Computed values

rev-vdW-DF2 predicts that Nb-site Ta (TaNb) (6-fold site) in NbSeO5 (space group P1) (1 in every 4 substituted) (remark: doubtful: it includes the strain energy of another functional's geometry) has a substitution energy of -1.1 eV.
DFT-PBEsol gives Mn-site Cu (CuMn) in Hf2MnB2 (space group P4/mbm) (1 in every 6 substituted) a substitution energy of 0.5 eV.
r2SCAN+rVV10 predicts that vanadium-site Ti (Ti_V) in CaV2O4 (space group Cmcm) (1 in every 12 substituted) has a substitution energy of -1.7 eV.
DFT-HSE06 predicts that Ta substituting for Sb in Cu3SbS4 (space group Pmn21) (1 in 4) (remark: doubtful: it includes the strain energy of another functional's geometry) has a substitution energy of -2.8 eV.
r2SCAN+rVV10 gives Co-site Ni (NiCo) in CoCuF6 (space group R-3) (1 in every 4 substituted) (remark: doubtful: it includes the strain energy of another functional's geometry) a substitution energy of 0.9 eV.
DFT-PBEsol gives Ta-site Zr (ZrTa) in trirutile zinc tantalate (1 in every 8 substituted) a substitution energy of 1.0 eV.
r2SCAN+SOC gives Al-site Sn (SnAl) in YAlN2 (space group P-4m2) (1 in every 8 substituted) (remark: doubtful: it includes the strain energy of another functional's geometry) a substitution energy of 3.4 eV.
DFT-r2SCAN gives Ga-site Cd (CdGa) (8-fold site) in Y2Pt4NiGa3 (space group C222) (1 in every 9 substituted) a substitution energy of 0.9 eV.
SevenNet-0 (machine-learned potential) gives Pt-site Cu (Cu_Pt) (site 2 of 2) in TiAl3-type VPt3 (1 in every 24 substituted) a substitution energy of 0.4 eV.
DFT-HSE06 gives Te-site Sb (SbTe) (4-fold site) in AuInTe2 (space group P2_1) (1 in every 16 substituted) (remark: doubtful: it includes the strain energy of another functional's geometry) a substitution energy of 0.9 eV.
r2SCAN+rVV10 gives P-site Ge (GeP) (next to 2 Al and 2 B) in GaAl3B2P6 (space group C2) (1 in every 18 substituted) a substitution energy of 1.8 eV.
DFT (LDA) gives Ga-site Si (SiGa) (site 1 of 2) in InGa2Al2Sb5 (space group Cm) (1 in every 6 substituted) (remark: doubtful: it includes the strain energy of another functional's geometry) a substitution energy of 1.1 eV.
optB88-vdW gives As-site Bi (BiAs) (site 3 of 6) in InGa7P2As6 (space group Cm) (1 in every 12 substituted) (remark: doubtful: it includes the strain energy of another functional's geometry) a substitution energy of 1.1 eV.
AM05 predicts that Ta-site Zr (ZrTa) (site 1 of 2) in TiTa2NbC4 (space group P4mm) (1 in every 8 substituted) (remark: doubtful: it includes the strain energy of another functional's geometry) has a substitution energy of -0.4 eV.
DFT-HSE06 predicts that C-site S (SC) in LuB2C (space group Pbam) (1 in every 8 substituted) (remark: doubtful: it includes the strain energy of another functional's geometry) has a substitution energy of 2.0 eV.
DFT-PBEsol gives B-site Cl (ClB) in α-molybdenum diboride (1 in every 16 substituted) a substitution energy of 5.0 eV.
DFT-HSE06 predicts that Ga substituting for B (site 1 of 3) in YB4 (space group P4/mbm) (1 in 32) has a substitution energy of 5.1 eV.
r2SCAN+SOC predicts that Rh-site Ir (Ir_Rh) in V6RhPt (space group Pm-3) (1 in every 4 substituted) has a substitution energy of -0.8 eV.
SG4 gives V substituting for Nb (8-fold site) in Nb4Mo3Cr (space group P4/mmm) (1 in 16) (remark: doubtful: it includes the strain energy of another functional's geometry) a substitution energy of 0.2 eV.
DFT (LDA) gives Cd substituting for Hg in Ag2HgSnSe2Te2 (space group Fmm2) (1 in 4) (remark: doubtful: it includes the strain energy of another functional's geometry) a substitution energy of -0.5 eV.
GAM predicts that Pb substituting for In (next to 1 As and 3 P) in In2Ga4PAs5 (space group P3m1) (1 in 8) has a substitution energy of 1.2 eV.
DFT-HSE06 gives V substituting for Ca in titanite-type CaGe2O5 (space group C2/c) (1 in 4) a substitution energy of 2.4 eV.
PET-OMat-S+D3(BJ) (machine-learned potential) gives Pb-site Bi (BiPb) in potassium metaplumbate (space group Cmc2_1) (1 in every 6 substituted) a substitution energy of -0.2 eV.
DFT-HSE06 gives Si-site Sn (SnSi) in Ti2CSi (space group P6_3/mmc) (1 in every 8 substituted) (remark: doubtful: it includes the strain energy of another functional's geometry) a substitution energy of 0.7 eV.